Simulation summary

NbBi [#109], -0.8% (001) biaxial strain by DFT (PBE) => out-of-plane strain ε_⊥ for the (001) orientation 0.918 %
Ni9Al3C [#123], -2.4% (001) biaxial strain by DFT (PBE) => out-of-plane strain ε_⊥ for the (001) orientation 3.078 %
silicon-II, +2% (001) biaxial strain by DFT (PBEsol) => out-of-plane strain ε_⊥ for the (001) orientation -1.720 %
Si3C2Ge [I-4m2], -4.5% biaxial strain in the (001) plane by DFT (PBEsol) => out-of-plane strain ε_⊥ for the (001) orientation 4.665 %
anatase (titanium dioxide), -2% (001) biaxial strain by DFT (PBEsol) => out-of-plane strain ε_⊥ for the (001) orientation 3.327 %
KLaTi2O6 [I-42m], +3% biaxial strain in the (001) plane by DFT (PBEsol) => out-of-plane strain ε_⊥ for the (001) orientation -1.980 %
VCoNiSi6 [#107], +2% (001) biaxial strain by DFT (PBE) => out-of-plane strain ε_⊥ for the (001) orientation -2.012 %
Sn4SSeTe2 [#6], -0.8% (001) biaxial strain by DFT (r2SCAN) => out-of-plane strain ε_⊥ for the (001) orientation 1.024 %
Sr2TiRuO6 [#123], +0.75% (001) biaxial strain by DFT (PBE) => out-of-plane strain ε_⊥ for the (001) orientation -0.416 %
TiMoC [I-4m2], +1% biaxial strain in the (001) plane by DFT (PBE) => out-of-plane strain ε_⊥ for the (001) orientation -0.953 %
Y3Si6N11 [#100], -1% (001) biaxial strain by DFT (PBEsol) => out-of-plane strain ε_⊥ for the (001) orientation 0.341 %
niobium phosphide [#109], +1% (001) biaxial strain by DFT (PBEsol) => out-of-plane strain ε_⊥ for the (001) orientation -0.823 %
tetragonal diplatinum silicide, +1% (001) biaxial strain by DFT (PBEsol) => out-of-plane strain ε_⊥ for the (001) orientation -1.331 %
HfZr4O10 [#139], -0.75% (001) biaxial strain by DFT (PBEsol) => out-of-plane strain ε_⊥ for the (001) orientation 0.298 %
cupric oxide [#131], -4.5% (001) biaxial strain by DFT (PBE) (remark: doubtful) => out-of-plane strain ε_⊥ for the (001) orientation 3.582 %
BaYAgCuO5 [P4mm], +1% biaxial strain in the (001) plane by DFT (PBE) => out-of-plane strain ε_⊥ for the (001) orientation -1.163 %
Ba3ZrTi2O9 [#99], -2.4% (001) biaxial strain by DFT (PBEsol) => out-of-plane strain ε_⊥ for the (001) orientation 3.746 %
CuBiOTe [#129], +1% (001) biaxial strain by DFT (PBE) => out-of-plane strain ε_⊥ for the (001) orientation -1.085 %
InAlBi2 [#115], +1.6% (001) biaxial strain by DFT (PBE) => out-of-plane strain ε_⊥ for the (001) orientation -1.706 %
P-gold(I) bromide, -1.2% (001) biaxial strain by PBE+D3(BJ) => out-of-plane strain ε_⊥ for the (001) orientation 1.550 %
tetragonal strontium hafnate, +4.5% (001) biaxial strain by DFT (PBE) => out-of-plane strain ε_⊥ for the (001) orientation -1.912 %
CdZnTe2 [#115], -2% (001) biaxial strain by DFT (PBE) => out-of-plane strain ε_⊥ for the (001) orientation 2.305 %
chalcopyrite silver aluminum telluride, +0.8% (001) biaxial strain by DFT (PBE) => out-of-plane strain ε_⊥ for the (001) orientation -1.047 %
kesterite CZTSe [#82], -1.5% (001) biaxial strain by DFT (r2SCAN) => out-of-plane strain ε_⊥ for the (001) orientation 1.838 %
ZrTi2N3 [#139], +2% (001) biaxial strain by DFT (PBEsol) => out-of-plane strain ε_⊥ for the (001) orientation -0.806 %
K3ZnH5 [#140], +0.75% (001) biaxial strain by DFT (PBEsol) => out-of-plane strain ε_⊥ for the (001) orientation -0.472 %